HfZr3C3N (Amm2) by PBEsol (remark: doubtful: it includes the strain energy of another functional's geometry) → enthalpy of mixing ΔH_mix from the Cmmm end members HfZr3N4 and HfZr3C4 -37.47 meV atom⁻¹